Calculated properties

Crystal & System & Theory & Remark & Result \\
\hline
amorphous HfSiO4 & S on O's site, mean over sites & HSE & this method failed its lab check; a learned potential made the glass & effective U for charge state +1 -1.19 eV; effective U for charge state 0 4.28 eV \\
La20Al20O60 glass & Vac_Al defect, site-averaged & HSE & this method failed its lab check; a learned potential made the glass & effective U for charge state -2 -0.97 eV \\
Zr16.67Si16.67O66.67 glass & O_i defect, site-averaged & HSE & this method failed its lab check; a learned potential made the glass & effective U for charge state 0 1.44 eV; effective U for charge state -1 -1.19 eV \\
Ta28.57O71.43 glass & H_i defect, site-averaged & HSE & this method failed its lab check; a learned potential made the glass; only 6 of 12 sites gave a value & effective U for charge state 0 -1.17 eV \\